DFT results

| formula | space group | system | method | WF [eV] |
|---|---|---|---|---|
| Ti2Pt2InBi | I-42d | (110) surface, 4.4 Å film | rMS-RPBEl | 3.95 |